At the rev-vdW-DF2 level, the reaction Al(N(CH3)2)2Cl* → Al(N(CH3)2)2* + Cl* on Al/Cu-terminated θ-CuAl2(101) shows a length of the breaking Al-Cl bond in the transition state of 3.03 Å, a modulus of the imaginary harmonic frequency of the transition structure on a rigid slab of 64 cm⁻¹, a net charge on the adsorbate at the saddle point (Bader partitioning) of -0.41 e and a ΔZPE‡ (forward) of -0.05 eV.
At the rev-vdW-DF2 level, dissociation of adsorbed AlCl₃ into AlCl₂* and Cl* on Al-terminated Al₃Ti(110) bearing 3.6 N(CH₃)₂ per nm² (A = 1.4 nm²) (remark: the barrier may be too high, as the path starts above the reactants' lowest state) shows a length of the breaking Al-Cl bond in the transition state of 4.41 Å, a modulus of the imaginary harmonic frequency of the transition structure on a rigid slab of 71 cm⁻¹ and a ΔZPE‡ (forward) of -0.01 eV.
According to rev-vdW-DF2, Al(C₂H₅)₂Cl* → Al(C₂H₅)₂* + Cl* on the Al-terminated Ni₂Al₃(101̄1) surface has a length of the breaking Al-Cl bond in the transition state of 2.96 Å, a modulus of the imaginary harmonic frequency of the transition structure on a rigid slab of 92 cm⁻¹, a net charge on the adsorbate at the saddle point (Bader partitioning) of -1.33 e and a ΔZPE‡ (forward) of 0.02 eV.